Simulation summary

Calculations on TiTaB (space group Cmcm) with r²SCAN yield a plasma frequency ω_p of 4.29 eV, an rms band velocity at the Fermi level of 4.41 ×10⁵ m/s, a product of electrical resistivity ρ and carrier mean free path λ of 12.4 ×10⁻¹⁶ Ω m², an ω_p,min of 3.04 eV, a max. plasma freq. of 5.36 eV and a ρλ product along the best axis of 8.23 ×10⁻¹⁶ Ω m².